First-principles data

compound; symmetry; functional; theoretical band gap [eV]
tetragonal Fe₆ZnSi; P4/mmm, No. 123; HSE06; 0.00